DFT results

DFT-PBE run on CuTiZr (space group No. 63) finished: total magnetic moment per atom = 0.00 μB/atom
DFT-r2SCAN run on Sc₅Lu₆TlO₁₈ (space group No. 14) finished: total magnetic moment per atom = 0.00 μB/atom
DFT-r2SCAN run on Os₂BaO₆ (space group No. 193) finished: total magnetic moment per atom = 0.00 μB/atom
r²SCAN+rVV10 run on PtLi₂Sb₂ (space group No. 141) finished: total magnetic moment per atom = 0.00 μB/atom
DFT-r2SCAN run on BiSrLi (space group No. 129) finished: total magnetic moment per atom = 0.00 μB/atom
DFT-PBE run on Pt5Ga3 (space group Pbam) finished: total magnetic moment per atom = 0.00 μB/atom
r²SCAN+rVV10 run on Ca₇Sb₃ON (space group No. 65) finished: total magnetic moment per atom = 0.00 μB/atom
r²SCANh run on Hf₄La₂O₁₁ (space group No. 167) finished: total magnetic moment per atom = 0.00 μB/atom